Computed values

Calculations on a Se$_\text{i}$ center in CdI2-type ZrSe$_2$ (growth conditions giving the lowest defect formation energy) with r²SCAN+rVV10 with HSE06 band edges (remark: further charges may be stable) yield a formation energy with Fermi level at valence band top (charge 0) of 1.59 eV and a formation energy with Fermi level at valence band top (charge -2) of 4.46 eV. Calculations on a Mg$_\text{Y}$ center in tetragonal Y$_2$O$_2$Te (I4/mmm) (growth conditions giving the lowest defect formation energy) with r²SCAN with HSE06 band edges (remark: further charges may be stable) yield a formation energy with Fermi level at valence band top (charge 0) of 1.03 eV and a formation energy with Fermi level at valence band top (charge -1) of 1.40 eV.